Calculated properties

We ran DFT (r2SCAN) on Ge5SSe2Te2 (R3m) (+1% biaxial strain in the (0001) plane) and found that its strain energy per atom is 1.373 meV per atom and its mean in-plane stress σ_∥ (positive = tensile) is 0.896 GPa.

We ran DFT-PBEsol on boron nitride (F-43m) (+3% shear strain between [110] and [001]) and found that its strain energy per atom is 7.519 meV per atom and its σ_shear is 13.68 GPa.

We ran DFT (r2SCAN) on Al2PBi (I-42d) (-1.5% uniaxial strain along [001]) and found that its strain energy per atom is 1.147 meV per atom and its axial stress under uniaxial loading (tensile positive) is -0.945 GPa.

We ran DFT-PBEsol on KRb3Pd2H4 (Amm2) (-1.6% uniaxial strain along [010]) and found that its strain energy per atom is 0.650 meV per atom and its axial stress under uniaxial loading (tensile positive) is -0.599 GPa.

We ran DFT (r2SCAN) on TaMnIrAl (F-43m) (-0.75% uniaxial strain along [111]) and found that its strain energy per atom is 0.940 meV per atom and its axial stress under uniaxial loading (tensile positive) is -2.885 GPa.

We ran rSCAN on GaAl2P2Sb (I-4m2) (-3.6% uniaxial strain along [001]) and found that its strain energy per atom is 7.562 meV per atom and its axial stress under uniaxial loading (tensile positive) is -2.800 GPa.

When Sr2Ru2NiIrAs4 (C222) (-3.6% biaxial strain in the (010) plane, other dimensions held) is calculated with PET-OMat-S (machine-learned potential), the strain energy per atom is 37.00 meV per atom and the mean in-plane stress σ_∥ (positive = tensile) is -9.051 GPa.

We ran r2SCAN50 on SC16 gallium arsenide (+3% uniaxial strain along [001], other dimensions held) and found that its strain energy per atom is 9.515 meV per atom and its axial stress under uniaxial loading (tensile positive) is 4.772 GPa.

When Ag4SnSb (P4/mmm) (+1.5% biaxial strain in the (110) plane) is calculated with hybrid DFT (HSE06) (remark: doubtful: the k-mesh, or the interpolation on it, may be too coarse), the strain energy per atom is 0.099 meV per atom and the mean in-plane stress σ_∥ (positive = tensile) is -0.031 GPa.

When rutile germania (P42/mnm) (+1% uniaxial strain along [001]) is calculated with SG4, the strain energy per atom is 1.130 meV per atom and the axial stress under uniaxial loading (tensile positive) is 3.982 GPa.

When Mg2Zn3CdS2Se4 (P1) (-1.5% biaxial strain in the (100) plane) is calculated with DFT (r2SCAN), the strain energy per atom is 3.751 meV per atom and the mean in-plane stress σ_∥ (positive = tensile) is -1.719 GPa.

We ran DFT-PBEsol on cubic barium fluoride (Fm-3m) (-1.6% biaxial strain in the (110) plane) and found that its strain energy per atom is 3.238 meV per atom and its mean in-plane stress σ_∥ (positive = tensile) is -1.661 GPa.

We ran DFT-PBEsol on Mg2Zn3Se4Te (R3m) (-3.6% uniaxial strain along [1-100], other dimensions held) and found that its strain energy per atom is 8.801 meV per atom and its axial stress under uniaxial loading (tensile positive) is -3.152 GPa.

When GaAlB2P4 (Pm) (-2.4% biaxial strain in the (100) plane) is calculated with DFT-PBEsol, the strain energy per atom is 15.80 meV per atom and the mean in-plane stress σ_∥ (positive = tensile) is -6.881 GPa.

When mercury telluride (F-43m) (+2.4% biaxial strain in the (001) plane, other dimensions held) is calculated with DFT (r2SCAN), the strain energy per atom is 10.10 meV per atom and the mean in-plane stress σ_∥ (positive = tensile) is 1.808 GPa.

We ran SevenNet-l3i5 (machine-learned potential) on Cr2InB2 (Cmmm) (+3% uniaxial strain along [010]) and found that its strain energy per atom is 3.325 meV per atom and its axial stress under uniaxial loading (tensile positive) is 3.177 GPa.